Simulation summary

Q: What does harmonic transition-state theory on RPBE//rev-vdW-DF2 give for the reaction Ir(EtCp)(chd)* → Ir(EtCp)* + chd* on Ir(111) precovered with 5.0 O per nm² (1.61 nm² cell, chd: 1,3-cyclohexadiene) (remark: an adsorbed state may be short-lived; the path may rise further; only an estimate, as no saddle converged; may be too fast, as any rise to the separated fragments isn't counted; the reactant is unbound in this method, so this means little)?
A: The log10 k$_{fwd}$ (s⁻¹) at 200 °C is 7.5, the log10 k$_{fwd}$ (s⁻¹) at 300 °C is 8.2 and the log10 k$_{fwd}$ (s⁻¹) at 400 °C is 8.7.

Q: What does harmonic transition-state theory on RPBE//rev-vdW-DF2 give for the reaction CH4* → CH3* + H* on Si-terminated MnP-type RhSi(011) (axes b < a < c) precovered with 8.8 CH3 per nm² (1.58 nm² of surface per periodic cell) (remark: the layer rearranges into a lower form than its reference; the layer has a lower arrangement that the search missed; the barrier may be too high, as the path starts above the reactants' lowest state; counts from the reactant's rearranged layer; the top may be too high, as its layer is in a higher form than the reactant's; the search may have missed a lower arrangement of the layer; the barrier may be too low, as DFT didn't follow the whole path)?
A: The log10 k$_{fwd}$ (s⁻¹) at 200 °C is -18.2, the log10 k$_{fwd}$ (s⁻¹) at 300 °C is -13.4 and the log10 k$_{fwd}$ (s⁻¹) at 400 °C is -10.1.

Q: What does harmonic transition-state theory on rev-vdW-DF2 give for the reaction Ru(EtCp)(dmpd)* → Ru(CH3C(CH)CHC(CH2)CH3)(EtCp)* + H* on Ru(10-15) precovered with 5.9 NH per nm² (1.69 nm² cell, dmpd: 2,4-dimethylpentadienyl) (remark: this method missed its lab check on clean surfaces' barriers; the layer rearranges into a higher form than its reference, and a lower one may exist; the search may have missed a lower arrangement of the layer; may be too fast, as any rise to the separated fragments isn't counted)?
A: The log10 k$_{fwd}$ (s⁻¹) at 200 °C is 12.1, the log10 k$_{fwd}$ (s⁻¹) at 300 °C is 12.3, the log10 k$_{fwd}$ (s⁻¹) at 400 °C is 12.5 and the base-10 logarithm of the reaction probability per incident gas molecule at 300 °C, if not blocked by the layer is 0.0.

Task: estimate the harmonic transition-state theory on optB88-vdW//rev-vdW-DF2 result for the reaction CuH* + H* → Cu* + H2* on Al/Cu-terminated η2-CuAl(001) (axes b < c < a) (remark: the same calculation in rev-vdW-DF2 missed its lab check on barriers; the saddle is only one stage's, and another may be higher; a lower minimum lies just before the saddle; DFT didn't follow the whole path).
Answer: log10 of the forward rate constant in s⁻¹ at 200 °C, per site at unit coverages 2.8, log10 of the forward rate constant in s⁻¹ at 300 °C, per site at unit coverages 4.6 and log10 of the forward rate constant in s⁻¹ at 400 °C, per site at unit coverages 5.9

Q: What does harmonic transition-state theory on RPBE//rev-vdW-DF2 give for the reaction cyclo[CCCHCH(O)CH]* → CHCCCHCHO* on Rh(100)?
A: The log10 k$_{fwd}$ (s⁻¹) at 200 °C is 3.7, the log10 k$_{fwd}$ (s⁻¹) at 300 °C is 5.5, the log10 k$_{fwd}$ (s⁻¹) at 400 °C is 6.8 and the log10(k_−1/s⁻¹), reverse step, T = 300 °C is -2.4.

Q: What does harmonic transition-state theory on rev-vdW-DF2 give for AlClI$_{3}$* → AlClI$_{2}$* + I* on D0₂₃-ZrAl$_{3}$(110), Al-terminated (remark: this method missed its lab check on barriers; an earlier saddle may be higher)?
A: The log10 k$_{fwd}$ (s⁻¹) at 200 °C is 12.5, the log10 k$_{fwd}$ (s⁻¹) at 300 °C is 12.5, the log10 k$_{fwd}$ (s⁻¹) at 400 °C is 12.5 and the lg(k$_{rev}$/s⁻¹) at 300 °C, site-normalised, unit coverages is 1.1.

Task: estimate the harmonic transition-state theory on rev-vdW-DF2 result for the reaction Al(CH3)3Cl* + WO2Cl* → Al(CH3)2Cl* + WO2(CH3)Cl* on W(110) (remark: this method missed its lab check on barriers; a bond is so stretched that an adsorbate may be little more than its pieces; only an estimate, as no saddle converged).
Answer: log10 of the forward rate constant in s⁻¹ at 200 °C, per site at unit coverages 1.8, log10 of the forward rate constant in s⁻¹ at 300 °C, per site at unit coverages 3.6 and log10 of the forward rate constant in s⁻¹ at 400 °C, per site at unit coverages 4.8

Q: What does harmonic transition-state theory on optB88-vdW//rev-vdW-DF2 give for the reaction AlCl2* → AlCl* + Cl* on Al/Cu-terminated θ-CuAl2(101) (remark: the same calculation in rev-vdW-DF2 missed its lab check on barriers)?
A: The log10 k$_{fwd}$ (s⁻¹) at 200 °C is 8.5, the log10 k$_{fwd}$ (s⁻¹) at 300 °C is 9.2, the log10 k$_{fwd}$ (s⁻¹) at 400 °C is 9.6 and the lg(k$_{rev}$/s⁻¹) at 300 °C, site-normalised, unit coverages is 9.1.

Task: estimate the harmonic transition-state theory on RPBE//rev-vdW-DF2 result for the reaction Sc(Me-amd)(Cp)* → Sc(Cp)* + Me-amd* on Sc/Si-terminated ScSi(010) (axes c < a < b) (Me-amd: N,N'-dimethylacetamidinate).
Answer: log10 k$_{fwd}$ (s⁻¹) at 200 °C -3.5, log10 k$_{fwd}$ (s⁻¹) at 300 °C -0.6, log10 k$_{fwd}$ (s⁻¹) at 400 °C 1.5 and lg(k$_{rev}$/s⁻¹) at 300 °C, site-normalised, unit coverages 6.6

Q: What does harmonic transition-state theory on optB88-vdW//rev-vdW-DF2 give for the dissociation of adsorbed MoO$_{2}$Br into adsorbed MoO$_{2}$ and Br on Mo/Si-terminated tetragonal MoSi$_{2}$(110) (remark: the same calculation in rev-vdW-DF2 missed its lab check on barriers; no saddle, and the path may rise further)?
A: The log10 k$_{fwd}$ (s⁻¹) at 200 °C is 10.8, the log10 k$_{fwd}$ (s⁻¹) at 300 °C is 11.1, the log10 k$_{fwd}$ (s⁻¹) at 400 °C is 11.2 and the lg(k$_{rev}$/s⁻¹) at 300 °C, site-normalised, unit coverages is 11.2.

Task: estimate the harmonic transition-state theory on RPBE//rev-vdW-DF2 result for *Hf(NH$_{2}$)Br$_{2}$ → *Hf(NH)Br$_{2}$ + *H on the Hf/N-terminated HfN(100) facet (remark: the barrier may be too low, as DFT didn't follow the whole path).
Answer: log10 k$_{fwd}$ (s⁻¹) at 200 °C 7.1, log10 k$_{fwd}$ (s⁻¹) at 300 °C 8.1, log10 k$_{fwd}$ (s⁻¹) at 400 °C 8.9 and lg(k$_{rev}$/s⁻¹) at 300 °C, site-normalised, unit coverages 2.4

Task: estimate the harmonic transition-state theory on optB88-vdW//rev-vdW-DF2 result for the TiSi$_{2}$(111) surface reaction SiH$_{2}$I$_{2}$* → SiH$_{2}$I* + I* (C54 structure, Si-terminated slab, 10.3 at./nm² of preadsorbed Cl) (1.36 nm² of surface per periodic cell) (remark: the same calculation in rev-vdW-DF2 missed its lab check on clean surfaces' barriers; the surface itself rearranges; the layer rearranges into a lower form than its reference; the layer has a lower arrangement that the search missed; the barrier may be too high, as the path starts above the reactants' lowest state; counts from the reactant's rearranged layer; the top may be too high, as its layer is in a higher form than the reactant's; may include a further rebuilding of the surface; no saddle was found on the path).
Answer: log10 k$_{fwd}$ (s⁻¹) at 200 °C -11.2, log10 k$_{fwd}$ (s⁻¹) at 300 °C -6.8 and log10 k$_{fwd}$ (s⁻¹) at 400 °C -3.7

Q: What does harmonic transition-state theory on RPBE//rev-vdW-DF2 give for Ti(CH$_{3}$)Cl$_{3}$* + SiI$_{3}$* -> Ti(CH$_{3}$)Cl$_{2}$* + SiClI$_{3}$* on Si/Ti-terminated Ti$_{5}$Si$_{3}$ (0001) (remark: the program warned about an electronic state; only an estimate, as no saddle converged)?
A: The log10 of the forward rate constant in s⁻¹ at 200 °C, per site at unit coverages is -8.2, the log10 of the forward rate constant in s⁻¹ at 300 °C, per site at unit coverages is -4.5 and the log10 of the forward rate constant in s⁻¹ at 400 °C, per site at unit coverages is -2.0.

Task: estimate the harmonic transition-state theory on r²SCAN+rVV10//rev-vdW-DF2 result for the reaction Sc(Me-amd)Cp2* → Sc(cyclo[CCHCHCHCH])(Me-amd)(Cp)* + H* on Al/Sc-terminated Al3Sc(111) precovered with 6.9 CH3 per nm² (2.03 nm² cell, Me-amd: N,N'-dimethylacetamidinate) (remark: the same calculation in rev-vdW-DF2 missed its lab check on clean surfaces' barriers; may be too fast, as any rise to the separated fragments isn't counted).
Answer: log10 k$_{fwd}$ (s⁻¹) at 200 °C -6.8, log10 k$_{fwd}$ (s⁻¹) at 300 °C -3.4, log10 k$_{fwd}$ (s⁻¹) at 400 °C -0.9 and base-10 logarithm of the reaction probability per incident gas molecule at 300 °C, if not blocked by the layer -16.5

Task: estimate the harmonic transition-state theory on rev-vdW-DF2 result for the formation of Al(CH$_{3}$)$_{2}$* and Cl* from Al(CH$_{3}$)$_{2}$Cl* on the Al/Rh-terminated RhAl(110) slab with CH$_{2}$CHCH$_{2}$ preadsorbed at a surface density of 3.0 nm⁻² (1.01 nm² of surface per periodic cell) (remark: this method missed its lab check on clean surfaces' barriers; may be too fast, as any rise to the separated fragments isn't counted).
Answer: log10 k$_{fwd}$ (s⁻¹) at 200 °C 5.7, log10 k$_{fwd}$ (s⁻¹) at 300 °C 6.9, log10 k$_{fwd}$ (s⁻¹) at 400 °C 7.8 and base-10 logarithm of the reaction probability per incident gas molecule at 300 °C, if not blocked by the layer -0.1

Task: estimate the harmonic transition-state theory on optB88-vdW//rev-vdW-DF2 result for the reaction Ni(tmeda)Cl2* → Ni(CH3N(CH2)CH2CH2N(CH3)CH3)Cl2* + H* on Ni/Si-terminated NiSi(111) precovered with 3.9 I per nm² (1.54 nm² cell, tmeda: tetramethylethylenediamine) (remark: the same calculation in rev-vdW-DF2 missed its lab check on clean surfaces' barriers; the barrier may be too high, as the path starts above the reactants' lowest state; the barrier may be too low, as DFT didn't follow the whole path; may be too fast, as any rise to the separated fragments isn't counted).
Answer: log10 k$_{fwd}$ (s⁻¹) at 200 °C -6.2, log10 k$_{fwd}$ (s⁻¹) at 300 °C -2.8 and log10 k$_{fwd}$ (s⁻¹) at 400 °C -0.4

Q: What does harmonic transition-state theory on r²SCAN+rVV10//rev-vdW-DF2 give for the reaction Si3H8* → SiH3SiH2* + SiH3* on Si-terminated PtSi(011) (axes b < a < c) precovered with 5.1 F per nm² (1.58 nm² cell) (remark: the same calculation in rev-vdW-DF2 missed its lab check on clean surfaces' barriers; it may split as it lands; the barrier may be too high, as the path starts above the reactants' lowest state; the surface itself rearranges; the layer rearranges into a higher form than its reference, and a lower one may exist)?
A: The log10 k$_{fwd}$ (s⁻¹) at 200 °C is -26.7, the log10 k$_{fwd}$ (s⁻¹) at 300 °C is -19.7 and the log10 k$_{fwd}$ (s⁻¹) at 400 °C is -14.8.

Q: What does harmonic transition-state theory on rev-vdW-DF2 give for HCOOH* → COOH* + H* on acac-precovered Mo(321) (1.8 acac/nm²) (1.67 nm² cell, acac: acetylacetonate) (remark: this method missed its lab check on clean surfaces' barriers; the layer has a lower arrangement that the search missed)?
A: The log10 k$_{fwd}$ (s⁻¹) at 200 °C is 11.5, the log10 k$_{fwd}$ (s⁻¹) at 300 °C is 11.7, the log10 k$_{fwd}$ (s⁻¹) at 400 °C is 11.9 and the lg(k$_{rev}$/s⁻¹) at 300 °C, site-normalised, unit coverages is 3.4.

Q: What does harmonic transition-state theory on optB88-vdW//rev-vdW-DF2 give for the dissociation of adsorbed CH$_{2}$NH into adsorbed CH$_{2}$ and NH on the Al-terminated NiAl(100) surface (remark: the same calculation in rev-vdW-DF2 missed its lab check on barriers)?
A: The log10 k$_{fwd}$ (s⁻¹) at 200 °C is 0.5, the log10 k$_{fwd}$ (s⁻¹) at 300 °C is 2.9, the log10 k$_{fwd}$ (s⁻¹) at 400 °C is 4.6, the lg(k$_{rev}$/s⁻¹) at 300 °C, site-normalised, unit coverages is -3.0 and the log10 of the reactive uptake coefficient per gas-surface collision at T = 300 °C is 0.0.

Task: estimate the harmonic transition-state theory on RPBE//rev-vdW-DF2 result for the reaction Al(iPr-amd)(C2H5)2* → Al(iPr-amd)(C2H5)* + C2H5* on Al-terminated Ni2Al3(10-11) (iPr-amd: N,N'-diisopropylacetamidinate) (remark: the reactant is unbound in this method, so this means little).
Answer: log10 k$_{fwd}$ (s⁻¹) at 200 °C 2.0, log10 k$_{fwd}$ (s⁻¹) at 300 °C 3.9 and log10 k$_{fwd}$ (s⁻¹) at 400 °C 5.3

Q: What does harmonic transition-state theory on rev-vdW-DF2 give for SiICH$_{2}$CHCH$_{2}$* dissociation into CH$_{2}$CHCH$_{2}$* and SiI* on the Co/Si-terminated CoSi$_{2}$(110) surface (remark: this method missed its lab check on barriers; the surface itself rearranges)?
A: The log10 k$_{fwd}$ (s⁻¹) at 200 °C is 3.2, the log10 k$_{fwd}$ (s⁻¹) at 300 °C is 4.9 and the log10 k$_{fwd}$ (s⁻¹) at 400 °C is 6.2.

Task: estimate the harmonic transition-state theory on optB88-vdW//rev-vdW-DF2 result for the reaction Ru(CH3)Cl(CO)3* + H* → RuCl(CO)3* + CH4* on Al/Ru-terminated RuAl(110) (remark: the same calculation in rev-vdW-DF2 missed its lab check on barriers; a much lower path may exist).
Answer: log10 of the forward rate constant in s⁻¹ at 200 °C, per site at unit coverages -3.9, log10 of the forward rate constant in s⁻¹ at 300 °C, per site at unit coverages -0.7, log10 of the forward rate constant in s⁻¹ at 400 °C, per site at unit coverages 1.5 and lg(k$_{rev}$/s⁻¹) at 300 °C, site-normalised, unit coverages -2.0

Q: What does harmonic transition-state theory on optB88-vdW//rev-vdW-DF2 give for the reaction SiF2CH3* → SiFCH3* + F* on Si-terminated HfSi(210) (axes b < c < a) (remark: the same calculation in rev-vdW-DF2 missed its lab check on barriers)?
A: The log10 k$_{fwd}$ (s⁻¹) at 200 °C is 10.8, the log10 k$_{fwd}$ (s⁻¹) at 300 °C is 11.2, the log10 k$_{fwd}$ (s⁻¹) at 400 °C is 11.5 and the lg(k$_{rev}$/s⁻¹) at 300 °C, site-normalised, unit coverages is 9.3.

Q: What does harmonic transition-state theory on optB88-vdW//rev-vdW-DF2 give for the surface reaction CHCCH$_{2}$O_ads → CHCCHO_ads + H_ads on single-crystal Co(0001) (remark: the same calculation in rev-vdW-DF2 missed its lab check on barriers)?
A: The log10 k$_{fwd}$ (s⁻¹) at 200 °C is 7.4, the log10 k$_{fwd}$ (s⁻¹) at 300 °C is 8.4, the log10 k$_{fwd}$ (s⁻¹) at 400 °C is 9.1 and the lg(k$_{rev}$/s⁻¹) at 300 °C, site-normalised, unit coverages is 6.4.